{"compound": "monoclinic HfO2", "space_group": "P21/c", "system": "Na on Hf's site, net spin 3 μB at charge +2 and 2 μB at charge +1", "method": "HSE06", "remark": "the spin is unsure; the same atoms are lower as another defect; the host also self-traps holes; such energies were too low in their lab check", "Franck-Condon photoionization energy for hole release from charge +2 [eV]": 1.99}